crystal  space group  case  method  remark  result  experiment
Co2B  I4/mcm  at 300 K  DFT (r2SCAN)  metallic, and in good metals electrons carry most of the heat; the lattice part leaves out scattering by electrons, so may be too high  electronic thermal conductivity by Wiedemann Franz at 300 K (PBEsol) 49 W/(m K); lattice thermal conductivity 16 W/(m K); isotopically pure lattice thermal conductivity 16 W/(m K); lattice thermal conductivity in 100 nm grains 10 W/(m K); lattice thermal diffusivity 4.1 mm²/s; isochoric heat capacity 3.93 MJ/(m³ K); heat capacity weighted anharmonic linewidth percent of frequency 2.3  thermal conductivity = 14 W/(m K)
La2Co2O5  Pnma  at 300 kelvin  r2SCAN+U  -  lattice thermal conductivity (a) 2.3 W/(m K); lattice thermal conductivity (b) 2.1 W/(m K); lattice thermal conductivity (c) 2.7 W/(m K)  -